Computed values

r2SCAN on HSE06 geometries predicts that a nearest-neighbor O_{N}–V_{N} pair in beta-N4Si3 (charge -1, spin 1/2, on the N site with 3 Si at a mean 1.73 Å and the N site with 3 Si at a mean 1.74 Å, about Cs symmetry, nucleus: Si with 4 N at 1.72 to 1.75 Å, 3.14 Å from the atom with the most spin, mean of 2 alike) (remark: the isotropic part lacks core polarization) has a ²⁹Si isotropic hyperfine coupling constant of -13.3 MHz and an anisotropic ²⁹Si hyperfine constant b (A∥ = a + 2b) of -0.99 MHz.
PBEsol on HSE06 geometries predicts that B on C's site in 3C-SiC [F-43m] (3C polytype, charge 0, spin 1/2, about C1 symmetry, nucleus: Si with 3 C at 1.87 to 1.88 Å and 1 B at 2.02 Å, 2.02 Å from the atom with the most spin) (remark: the isotropic part lacks core polarization) has a ²⁹Si isotropic hyperfine coupling constant of -38.9 MHz and an anisotropic ²⁹Si hyperfine constant b (A∥ = a + 2b) of -18.4 MHz.
DD-PBE0 on HSE06 geometries predicts that a Nb_{i} center in diamond cubic Si [Fd-3m, cubic] (charge +2, spin 3/2, about Td symmetry, nucleus: Si with 4 Si at 2.35 to 2.36 Å, 6.1 Å from the atom with the most spin, mean of 24 alike) (remark: sensitive to the k-mesh; the isotropic part lacks core polarization) has a ²⁹Si isotropic hyperfine coupling constant of -1.48 MHz and an anisotropic ²⁹Si hyperfine constant b (A∥ = a + 2b) of -0.33 MHz.
HSE predicts that a Se_{O} center in α-quartz O2Si (charge -1, spin 1/2, about C1 symmetry, nucleus: Si with 3 O at 1.67 to 1.69 Å and 1 Se at 2.43 Å, with the most spin) (remark: this charge is never the stable one; the isotropic part lacks core polarization) has a ²⁹Si isotropic hyperfine coupling constant of -1056 MHz and an anisotropic ²⁹Si hyperfine constant b (A∥ = a + 2b) of -38.3 MHz.